DFT results

SevenNet-l3i5 (machine-learned potential) gives lead metastannate (R3c, no. 161) a formation enthalpy of -1.39 eV per atom.

TPSS gives Zn2SSe (P3m1) a calculated minimum direct energy gap of 1.660 eV.